First-principles data

MACE-MPA-0 (machine-learned potential) gives RhAsTe in P21/c a V/N of 21 Å³ per atom.

PET-OMAD-S (machine-learned potential) gives MgYGe in I4/mmm a V/N of 22 Å³ per atom.